| Formula | Symmetry | Functional | Result |
|---|---|---|---|
| orthorhombic KNa2AuO2 | Pnnm | DFT (r2SCAN) | nearest neighbours (Au–O) 2.01 Å; nearest neighbours (Na–O) 2.23 Å; nearest neighbours (K–O) 2.81 Å |
| Sr2P2Se6 | P21/c | r2SCAN+rVV10 | nearest neighbours (P–Se) 2.18 Å; nearest neighbours (Sr–Se) 3.16 Å |